Computed values

compound; symmetry; case; method; remark; result; measured
Ta4WMo3; #47; neutral Mo vacancy (site 1 of 2), 32-site supercell, all Δμ = 0 relative to the elemental phases; r2SCAN; -; defect formation enthalpy ΔH_f 3.57 eV; -
KH3Cu2Se2O10; #12; neutral H vacancy (2-fold site), 36-atom simulation cell; PBEsol+DMFT; -; "highest long-lived on-site d-electron moment in the paramagnetic (PM) phase 1.008 μB; maximum instantaneous local moment of a d shell 1.081 μB"; -
Nb3S4; #176; Br at the S position (6-fold site), 4.17% Br doping; SOGGA11; -; D(E) averaged from about 0.4 eV below to about 0.4 eV above E_F 0.432 states/eV per atom; -
Zr2B; #160; neutral Zr vacancy (site 1 of 4), 24-atom simulation cell; PBEsol; -; D(E) averaged from about 0.4 eV below to about 0.4 eV above E_F 0.797 states/eV per atom; -
Ba3Se2Po; #164; neutral H in an interstitial position, 24-site supercell, all Δμ = 0 relative to the elemental phases; PBEsol; -; defect formation enthalpy ΔH_f 1.38 eV; -
ZrTaW2C4(010) surface; #11; 4.7 Å thick; PBEsol; -; surface energy γ 3.24 J m-2; -
Nb3Rh; Pm-3n; Li substituting for Rh, 1 in 8; r2SCAN; -; "a-axis length 5.148 angstrom; mean distance between the dopant and its 12 nearest neighbours 2.885 angstrom; change in cell volume per atom -0.038 %"; -
Rh2Co4Pt; R3m; (11-20) surface, 5.2 Å film; PBEsol; -; magnetic moment 1.35 Bohr magnetons per atom; -
Mg2Cu3Zn; P63/mmc; neutral Zn-on-Cu antisite, 36-atom cell; PBEsol; -; D(E) averaged from about 0.4 eV below to about 0.4 eV above E_F 0.334 states/eV per atom; -
Sr4RuFe3O12; P4/mmm; neutral B interstitial, 40-atom cell, from the pure elements; PBEsol; doubtful: the cells may be in different spin or electronic states, so their differences needn't come from the stated change; defect formation enthalpy ΔH_f 0.39 eV; -
Rh5Cu; P4/mmm; (101) surface, 10.4 Å film; LDA; -; vacuum work function 5.04 eV; -
Mn6Co5Ni; #71; -; r2SCAN+rVV10; -; magnetic moment 2.10 Bohr magnetons per atom; -
stannite-type Cu2CdSnTe4; -; Ca at the Cd position, 1 out of 4; HSE06; doubtful: the k-mesh, or the interpolation on it, may be too coarse; "a-axis length 6.364 angstrom; lattice parameter c 12.27 angstrom"; -
RbLiCrO4; #159; H at the O position (5-fold site), 1 out of 24; HSE06; doubtful: the cell's symmetry or starting geometry may have kept it from a lower structure; theoretical ε(lowest unoccupied) − ε(highest occupied) 2.338 eV; -
La2AgCu3; #69; Au at the Ag position, 1 out of 6; r2SCAN; -; D(E) averaged from about 0.4 eV below to about 0.4 eV above E_F 0.643 states/eV per atom; -
Ti2Nb2CN3(110) surface; #99; 4.3 Å thick; r2SCAN+rVV10; -; D(E) averaged from about 0.2 eV below to about 0.2 eV above E_F 0.584 states/eV per atom; -
rock-salt lead polonide; -; -; HSE06; -; theoretical bandgap 0.66 eV; -
molybdenum triiodide (MoI3); #59; Br at the I position (site 2 of 4), 1 out of 24; MACE-MPA-0 (machine-learned potential); doubtful: it includes the strain energy of another functional's geometry; substitution energy E_sub -0.37 eV; -
gallium(III) selenide (Ga2Se3); #12; -; TASK; -; theoretical minimum direct band gap 2.249 eV; Ga2Se3 (α, sphalerite, F-43m): smallest direct gap = 2.1 eV
MgTiPd; P4/nmm; neutral Ti vacancy, 54-atom cell, from the pure elements; MS0; doubtful: it includes the strain energy of another functional's geometry; defect formation enthalpy ΔH_f 3.55 eV; -
Fe4IrAl5(110) surface; #123; 8.2 Å thick; PBEsol; -; magnetic moment 0.55 Bohr magnetons per atom; -
Cs3ClBr2; #164; neutral Br on the Cl site, 24-atom simulation cell; LDA; -; "theoretical largest energy gap near the Fermi level 4.124 eV; theoretical ε(lowest unoccupied) − ε(highest occupied) 4.124 eV"; -
TiCo6Si6(10-11) surface; #191; 10.9 Å thick; r2SCAN; doubtful; "mean nearest-neighbour (NN) spacing 2.312 angstrom; distance between the top and bottom atomic planes of the slab 9.718 angstrom; shortest nearest-neighbor distance 2.231 angstrom"; -
PtPdNi2; -; slab model of the (11-20) surface, approximately 8 Å thick; optB88-vdW; -; magnetic moment 0.55 Bohr magnetons per atom; -